First-principles data

scandium vanadate (ScVO$_{4}$) in P2/c
functional: DFT (PBEsol)
hole mass (harmonic mean over directions): 1.346 m_e
shear modulus (Hill average): 56.39 GPa
Young's modulus (Hill average): 151.5 GPa
Poisson's ratio (Hill average): 0.343
longitudinal speed of sound in a polycrystal: 7.320 km/s

KBaHgBi in F$\bar{4}$3m
functional: DFT (PBEsol)
hole mass (harmonic mean over directions): 0.395 m_e

Cu$_{2}$MoSe$_{4}$ in P$\bar{4}$2m
functional: rev-vdW-DF2
hole mass (harmonic mean over directions): 0.671 m_e

wolframite-type magnesium molybdate
functional: DFT (PBEsol)
remark: doubtful
hole mass (harmonic mean over directions): 2.955 m_e

RbAu2AsS4 in I222
functional: DFT (r2SCAN)
hole mass (harmonic mean over directions): 0.734 m_e

Bi2Sb4Se3Te6 in Cm, sheet, 1 layer
functional: rVV10
hole mass (harmonic mean over directions): 0.284 m_e

K$_{2}$Pd$_{3}$Se$_{4}$ in Fmmm
functional: DFT (PBEsol)
hole mass (harmonic mean over directions): 0.674 m_e
shear modulus (Hill average): 8.25 GPa
Young's modulus (Hill average): 22.05 GPa
Poisson's ratio (Hill average): 0.337
longitudinal speed of sound in a polycrystal: 2.521 km/s

Cs$_{5}$AuO$_{2}$Te in P4/mmm
functional: DFT (PBEsol)
remark: doubtful
hole mass (harmonic mean over directions): 1.666 m_e

Sn$_{3}$S$_{5}$Se in P31m
functional: DFT (LDA)
hole mass (harmonic mean over directions): 0.512 m_e

ordered Mg$_{0.25}$Zn$_{0.75}$Se$_{0.25}$Te$_{0.75}$ in Pmm2
functional: GAM
hole mass (harmonic mean over directions): 0.487 m_e
shear modulus (Hill average): 19.72 GPa
Young's modulus (Hill average): 50.03 GPa
Poisson's ratio (Hill average): 0.269
longitudinal speed of sound in a polycrystal: 3.665 km/s
transverse speed of sound in a polycrystal: 2.062 km/s

Zr$_{2}$Pd$_{2}$AlSb in I$\bar{4}$2d
functional: DFT (LDA)
hole mass (harmonic mean over directions): 0.548 m_e

AgNbO3 in P21/c
functional: SG4
remark: doubtful
hole mass (harmonic mean over directions): 2.108 m_e